Computed values

SrN3Cl (space group P2_1/m) was studied in hybrid DFT (HSE06), where its avg. distance from Sr to its 14 NNs equals 3.134 Å.